First-principles data

| Crystal | Symmetry | System | Theory | Remark | Result |
|---|---|---|---|---|---|
| wurtzite GaN co-doped with Zn (16.7% of cation sites) and Ti (16.7% of cation sites) | - | σ = 0, single SQS configuration, Ga₃₂Zn₈Ti₈N₄₈ | HSE06 hybrid DFT | this method missed its lab check | calculated bandgap (counting any defect levels) 2.61 eV |
| unsupported ultrathin film of rutile-phase SnO₂ (P42/mnm) consisting of 5 cation planes parallel to (001) | - | nothing adsorbed on either face | r²SCAN+rVV10 | this method missed its lab check | deviation of the cation interplanar spacing d_1,2 from its bulk value (planes indexed from the surface, averaged over the two film surfaces) -15.0 %; deviation of the cation interplanar spacing d_2,3 from its bulk value (planes indexed from the surface, averaged over the two film surfaces) 5.7 % |
| vacant O site near the interface of amorphous Al₂O₃ on bixbyite-phase In₂O₃(001) | - | 5.2 Å into the amorphous Al2O3 from interface 1, at a site bonded to 3 Al, Fermi level at the VBM of bixbyite In2O3, against O2 molecules | HSE06 hybrid DFT | one site in one model; not checked against measurements | formation energy (q = 0) 6.76 eV |
| Ge (Fd-3m) with Sn on 3.12% of the Ge sites (1.4×10²¹ cm⁻³) | - | periodic array of neutral dopants, at the undoped r2SCAN lattice, no spin-orbit coupling, conduction band edge taken at L | LAK on r²SCAN geometries | not checked against measurements | position of the Γ conduction-band minimum relative to E_c before doping 0.032 eV; change in Γ-valley energy upon doping, measured from the conduction band edge 0.011 eV; E_Δ − E_CBM (undoped, valley at k = 0.81 k_X) 0.301 eV; dopant-induced change in the offset from the band edge of the conduction valley at 0.81 of the Γ–X line -0.032 eV |
| gaseous TiCl3 | - | name: titanium trichloride | binary-encounter-Bethe (BEB) theory on Hartree-Fock orbitals with an ωB97M-V threshold | not checked against measurements; Hartree-Fock's electronic state may differ from DFT's | electron collisional ionisation rate coefficient in a Maxwellian plasma with kT_e = 2 eV 3e-16 m³/s; electron collisional ionisation rate coefficient in a Maxwellian plasma with kT_e = 3 eV 2.5e-15 m³/s; electron collisional ionisation rate coefficient in a Maxwellian plasma with kT_e = 5 eV 1.7e-14 m³/s; electron collisional ionisation rate coefficient in a Maxwellian plasma with kT_e = 10 eV 8.9e-14 m³/s |
| Ge(100)-(2×1), with one OH and one H on each dimer, and every OH on the same side of the row | - | band of the bend of GeH bonded to three Ge (6 modes per cell) at the reacting site before the step O-H* + HfCl4 → O-HfCl3* + HCl, 1.3 nm² cell | r²SCAN+rVV10 | not checked against measurements; this method's intensities are noisy on Si and Ge, and weak ones by twofold or more | IR intensity per cell with the field normal to the surface 1.4 km/mol |
| reaction Al(CH3CH(CH2)CH3)2(EtCp)* → Al(CH3CH(CH2)CH3)(EtCp)* + CH3CH(CH2)CH3* on Al-terminated RuAl(100) | - | - | RPBE//rev-vdW-DF2 | this method puts whole depositions too far uphill | reaction energy E_rxn, non-interacting separate adsorbates -0.12 eV |
| scission of surface-bound CNH₂ into surface-bound NH₂ and a carbon adatom on the Al/Co termination of CoAl(110) | - | - | RPBE//rev-vdW-DF2 | - | forward activation barrier from the adsorbed reactant 1.59 eV |
| the gas-phase dissociative ionization e⁻ + PbH4 → PbH3 + H⁺ + 2 e⁻ | - | - | ωB97M-V//ωB97X-D3(BJ) | not checked against measurements | thermochemical threshold at 0 K 16.31 eV |
| amorphous InGaZnO4 (cooled at 3 K/ps) | - | O atom (neighbours Zn at 1.87 Å (which has 4 O), Zn at 1.93 Å (4 O), In at 2.07 Å (5 O)), defect-free, quenched sample 1, 1 eV broadening, energy scale calibrated to ZnO's measured peak | r²SCAN with a full core hole | such values missed their lab check; a learned potential made the glass | oxygen K-edge photoabsorption onset (defined by σ reaching 0.25 Mb) 531.56 eV; center of mass of the O K-edge XAS spectrum between 528 and 548 eV 538.60 eV; E_peak (O K-edge XAS, peak 1 of 3) 532.9 eV; O K-edge absorption peak energy (2nd of 3 peaks) 536.9 eV; photon energy at the 3rd of 3 O K-edge absorption maxima 539.0 eV |
| cubic yttria | - | V(O), spin-polarized, total moment 0 μB at charge state 0 and 1 μB at charge state -1 | r2SCAN meta-GGA | such barriers missed their lab check, and real ones can be far lower | classical activation energy for electron capture at charge 0, from the CC diagram 0.12 eV |
| amorphous 1:3:2 indium-gallium-zinc oxide | - | O atom (bonded to 3 Ga and 1 Zn at 1.85 to 2.34 Å), undefected host, quenched structure no. 1 | LAK on r²SCAN geometries | such values missed their lab check; a learned potential made the glass | C_Q (e²qQ/h) of ¹⁷O -3.72 MHz |
| beta-gallium(III) oxide | C2/m, monoclinic | V(O)–N(O) complex, charge +2, spin 1/2, on the O site with 4 Ga at a mean 2.01 Å and the O site with 3 Ga at a mean 1.87 Å, about C1 symmetry, nucleus: N with 3 Ga at 1.89 to 1.93 Å, part of the defect and with the most spin | DD-PBE0 on HSE06 geometries | - | a_iso(¹⁴N) 37.7 MHz; ¹⁴N anisotropic hyperfine constant b (A∥ = a + 2b) 41.4 MHz; ¹⁴N nuclear quadrupole coupling constant 4.04 MHz; local spin population from Voronoi analysis 0.883 electrons |
| surface reaction CH₄_ads → CH₃_ads + H_ads on single-crystal Ru(10-11) | - | - | r²SCAN+rVV10//rev-vdW-DF2 | not checked against measurements | reaction energy E_rxn, non-interacting separate adsorbates -0.84 eV |
| Ti(NMe2)4 adsorbed on bare Si(100), with buckled dimers (p(2×2)) | - | non-dissociative adsorption, θ = 0.85 nm⁻² | r²SCAN+rVV10 | partly dissociated, with a bond stretched by over 18% | surface deformation energy 0.78 eV; molecular deformation energy on adsorption 3.15 eV; adsorbate-surface interaction energy E_int at the adsorbed geometry -7.48 eV; nonlocal dispersion component of E_ads -0.84 eV |
| CH₃-terminated amorphous SiO₂ (4.1 Si-CH₃ nm⁻²) | - | O atom (in O4Ru; bonded to Ru, and to C of the surface) of reacted RuO4 (turned into CH3O4Ru (with CH3 from the slab, on Si)), adsorbed at an areal density of 0.69/nm² | r²SCAN ΔSCF on r²SCAN+rVV10 geometries | its lab check passed, but had no case like this; one small patch, and a learned potential made the glass; other products may be lower | initial-state O 1s chemical shift referenced to the substrate signal 1.11 eV |
| monoclinic HfO2 | P21/c | Ru on Hf's site, charge -2, atom: Hf with 7 O at 1.97 to 2.28 Å, 3.9 Å from the defect | r2SCAN meta-GGA | - | QTAIM atomic charge of Hf in the ground state 2.61 e; change in Hf Bader charge relative to the perfect crystal -0.04 e |
| the gas-phase dissociative electron attachment e⁻ + AlMe2(CH2tBu) → AlMe(CH2tBu) + CH3⁻ | - | - | PBE0-D3(BJ)//ωB97X-D3(BJ) | not checked against measurements | thermochemical threshold at 0 K 3.42 eV |
| AlN (aluminum nitride) | P6₃mc, hexagonal | (01-12) cleavage, wurtzite structure, a corrugated cut whose sides interlock by 0.61 Å, with N outermost on both sides | r2SCAN meta-GGA | this cut was chosen for its relaxed work, and a flat one may break fewer bonds | energy per unit area to pull the two half-crystals rigidly apart by 0.15 Å 0.238 J/m2; energy per unit area to pull the two half-crystals rigidly apart by 0.3 Å 0.828 J/m2; energy per unit area to pull the two half-crystals rigidly apart by 0.45 Å 1.622 J/m2; energy per unit area to pull the two half-crystals rigidly apart by 0.6 Å 2.515 J/m2; energy per unit area to pull the two half-crystals rigidly apart by 0.66 Å 2.882 J/m2; energy per unit area to pull the two half-crystals rigidly apart by 0.8 Å 3.733 J/m2 |
| SiCl₄ adsorbed on hydroxylated tetragonal SrTiO₃(001), SrO-terminated, with 3.3 OH bridging two Sr and 3.3 lattice OH per nm² | - | non-dissociative adsorption, θ = 0.83 nm⁻² | r²SCAN+rVV10 | the real surface's reconstruction is left out; the surface is metastable, as it has a lower form; at best metastable, as a reacted form is lower in r2SCAN+rVV10; a bond of the surface opens | min. d(Cl–Sr), adsorbate Cl to surface Sr 2.89 Å; min. d(Si–O), adsorbate Si to surface O 1.69 Å; maximum change in Si–Cl bond length upon adsorption 0.288 Å |
| amorphous 1:1:2 indium-gallium-zinc oxide | - | Ga atom (bonded to 4 O; 3.72 Å from the defect) at an O vacancy (charge 0; the missing O was bonded to 1 In, 1 Ga and 2 Zn; nearest metals Zn at 1.6 Å, Zn at 1.7 Å, In at 2.1 Å, Ga at 2.9 Å and Ga at 3.7 Å) | HSE06 on r²SCAN geometries | such values missed their lab check; a learned potential made the glass; includes a lasting rearrangement of the glass | ⁷¹Ga quadrupole coupling constant (C_Q) -22.5 MHz |
| Al (aluminum) | Fm-3m, cubic | B_i-N_i defect pair, pair at 4.38 Å in a cell of 108 lattice sites, no bridging host atoms, 6 Al in the first shell of B, 4 in that of N | r2SCAN meta-GGA | not checked against measurements | pair binding energy (positive when binding is favorable) -0.036 eV |
| amorphous In-Ga-Zn oxide (In:Ga:Zn = 2:1:2) | - | nearest metal to an H on metal at an O vacancy holding one H (charge +1) | r²SCAN ΔSCF | not checked against measurements; a learned potential made the glass | 1σ spread of the Ga 2p core-level binding-energy shift over 6 sites where that atom is Ga 0.11 eV |
| V_O with 2 added F near the a-Al₂O₃/a-InGaZnO₄ interface | - | 1.2 Å deep in a-Al₂O₃, measured from interface 1 | HSE06 hybrid DFT | one site in one model; shallow levels aren't counted | charge state stable throughout the band gap of amorphous InGaZnO₄ 0.00 e |
| the aqueous cleavage of the Si-H bond of Si-H on the dimer of a nine-atom cage cut from Si(100) and capped with H (a cluster model of silicon) by HF2⁻ | - | 3 further explicit waters, etchant at 1 mol/L, an alternative to the lowest path found, direct path with no adduct | r²SCAN-D4/SMD//B3LYP-D4 | this method missed its lab check | Δ‡G at 25 °C (greatest increase from the reactants or any preceding local minimum) 110.6 kJ mol⁻¹ |
| amorphous Ta2O5 with 4.7 OH per nm² | - | reaction O-H* + O-Hf(NMe2)3* → (O)2Hf(NMe2)2* + HNMe2 (later ligand exchange; following O-H* + Hf(NMe2)4 → O-Hf(NMe2)3* + HNMe2; the grafted Hf is bonded to one O and one OH of the surface), 1.27 nm² cell | ωB97M-V//r²SCAN+rVV10 | not checked against measurements; one patch of a glass that a learned potential made | E_des (product) 1.86 eV |
| the reaction MoCl5* → MoCl4* + Cl* on Mo(110) precovered with 6.2 O per nm² | - | 1.12 nm² cell | r²SCAN+rVV10//rev-vdW-DF2 | the same calculation in rev-vdW-DF2 missed its lab check on clean surfaces' barriers; the saddle has no imaginary mode on a rigid slab; the layer rearranges into a higher form than its reference, and a lower one may exist; the clean surface's value is doubtful | change in apparent activation energy relative to the clean surface, both measured from the gas phase 1.05 eV |
| amorphous In-Ga-Zn oxide (In:Ga:Zn = 4:2:3) | - | O atom (bonded to 1 In and 3 Zn; to 1 In, 1 Ga and 2 Zn without the defect; 3.92 Å from the defect) at an O vacancy holding two H (charge +2; as one H on metal and a hydroxyl; the missing O was bonded to 1 In, 1 Ga and 2 Zn; nearest metals Ga at 1.8 Å, Zn at 2.1 Å, In at 2.5 Å, Zn at 2.9 Å and Zn at 3.5 Å) | r2SCAN meta-GGA | such values missed their lab check; a learned potential made the glass; the sign means little, as η is near 1 | C_Q (e²qQ/h) of ¹⁷O -1.80 MHz; η_Q 0.91 |
| transition-state structure for vapor-phase formation of Si(OH)(OSiH₃)₃ and CH₃CH₂OCH₃ from CH₃CH₂OH and Si(OCH₃)(OSiH₃)₃ | - | singlet path; second reactant: a molecular model of a methoxy group; surface modeled: silica | ωB97X-D3(BJ) | - | absolute frequency of the imaginary mode 689 1/cm; net Hirshfeld charge on the first reactant moiety 0.10 e |
| a-In-Zn-O (cation ratio In:Zn = 1:1) | - | In atom (bonded to 5 O; 2.85 Å from the defect) at interstitial H (charge +1; as a hydroxyl; nearest metals Zn at 2.3 Å, Zn at 2.5 Å, In at 2.7 Å, Zn at 2.7 Å and In at 2.9 Å) | HSE06 on r²SCAN geometries | such values missed their lab check, which had only other elements; a learned potential made the glass; includes a lasting rearrangement of the glass | ¹¹⁵In quadrupole coupling C_Q (eQV_zz/h) -246 MHz |
| gaseous carbonyl sulfide (COS) | - | O atom (bonded to C), one molecule in free space | RPBE ΔSCF on r²SCAN+rVV10 geometries | - | O 1s BE (vs. E_vac, one-point calibration to experiment) 540.27 eV; O 1s core-level shift with respect to O bound to 2 H atoms in gaseous H₂O 0.37 eV |
| reaction Ti(N(CH3)2)2(NH)Cl2* → Ti(N(CH3)2)2(NH)Cl* + Cl* on N/Ti-terminated TiN(100) | - | - | harmonic transition-state theory on r²SCAN+rVV10//rev-vdW-DF2 | the same calculation in rev-vdW-DF2 missed its lab check on barriers | 200 °C forward rate constant, log10(k/s⁻¹) 6.4; 300 °C forward rate constant, log10(k/s⁻¹) 7.6; 400 °C forward rate constant, log10(k/s⁻¹) 8.4; log10 of the backward rate constant in site⁻¹ s⁻¹ at 300 °C and unit coverages 5.3 |